Simulation summary

H2O adsorbed on a full inhibitor layer of (dimethylamino)trimethylsilane (bound by SiMe3(NMe2) + H* → SiC3H9* + C2H7N; 2.8 per nm²) on a-SiO₂ (4.1 OH/nm²) (1.45 nm² supercell, gas pressure 10 Pa) was studied in transition-state theory on HSE06-D3(BJ)//r2SCAN+rVV10 (remark: r2SCAN+rVV10 missed its lab check on layers' densities and losses; one patch of a glass that a learned potential made; the slab has a lower form), where its lg θeq for molecular adsorption at 250 °C, with no reactions considered equals -6.8.